Q: What does GGA-PBEsol give for Rb2Na2Pb4SbAs3 [Cm] (+1% biaxial strain in the (001) plane)?
A: The volume is 32.8 Å³/atom.

Task: estimate the vdW-DF-cx result for Al6CuRu2 [C2/m, No. 12] (+2.4% uniaxial deformation along [100]).
Answer: volume 14.1 Å³/atom